First-principles data

## α-cristobalite SiO₂(101) with 4.9 Q3 silanols (single Si-OH) per nm², reaction O-Cu(acac)* + H2O → O-Cu(OH)* + Hacac (co-reactant's ligand exchange; following O-H* + Cu(acac)2 → O-Cu(acac)* + Hacac; the grafted Cu is bonded to one O of the surface), 1.63 nm² simulation cell
rev-vdW-DF2//r2SCAN+rVV10 results
remark: r2SCAN+rVV10 missed its lab check on barriers; a higher saddle may lie on the way; the saddle may be that of another motion
activation energy from the adsorbed state: 1.07 eV
TS energy vs. separated reactants: 0.34 eV
reverse activation energy from the adsorbed products: 0.11 eV
max(Ej − Ei) over all states i and later states j of the reaction path, including the desorbed state: 1.67 eV

## Ge(111) with one F bonded to every outermost Ge atom, etch step (*Ge)GeF3 + HCl(g) → *GeH + GeClF3(g) (HCl breaking the last Ge-Ge back bond; once the site has reacted with 2 F2), in-plane supercell area: 1.25 nm2
HSE06-D3(BJ)//r2SCAN+rVV10 results
remark: r2SCAN+rVV10 missed its lab check on barriers; an adsorbed atom starts beneath the surface; other bonds change too
activation energy from the adsorbed state: 2.27 eV
ETS relative to the separated reactants: 2.06 eV
reverse activation energy from the adsorbed products: 1.70 eV
largest cumulative energy rise from any state to a later one on the reaction and desorption pathway: 2.27 eV